Simulation summary

We ran DFT-r2SCAN on LaCu₄Si₃ (P4/mmm, #123) and found that its bulk modulus K is 117 GPa.
We ran r2SCAN+rVV10 on Cd2GeSiP4 (I-4) and found that its bulk modulus K is 81 GPa.
When half-Heusler TiCoSb (F-43m) is calculated with DFT-r2SCAN, the bulk modulus K is 154 GPa.
When Nb₂Cr₂C₃ (P4/mmm, #123) is calculated with DFT-PBEsol, the bulk modulus K is 218 GPa.
When OsAsP (P2/m, #10) is calculated with DFT-r2SCAN, the bulk modulus K is 199 GPa.
When BaCu₂V₂O₈ (I-42d, #122) is calculated with r2SCAN+U, the bulk modulus K is 67 GPa.
We ran r2SCAN+U on serrabrancaite (MnPO₄·H₂O) and found that its bulk modulus K is 71 GPa.
We ran DFT-r2SCAN on Pd₅In₂Al (Pbam, #55) and found that its bulk modulus K is 152 GPa.